Calculated properties

Task: estimate the r2SCAN result for Sn replacing Rh at the coherent twin interface with (111) twin plane in Rh [Fm-3m, cubic].
Answer: Bader charge on Sn at the site closest to the fault plane 0.89 e, shortest interatomic distance from Sn at the site adjacent to the fault plane (closest site) 2.725 Å, net atomic charge of Sn from Bader analysis, far from the fault 0.90 e, Sn nearest-neighbour distance far from the fault plane 2.722 Å and relaxation volume far from the fault 5.4 Å^3

Q: What does r2SCAN on r2SCAN+rVV10 geometries give for a Sn atom (bonded to 4 N) of intact adsorbed Sn(NMe2)4 on bare Si(100) in the p(2×2) buckled-dimer reconstruction (coverage 0.85 per nm²) (remark: at best metastable, as a reacted form is lower)?
A: The net Bader charge of the tin atom in the ground state is 1.91 e.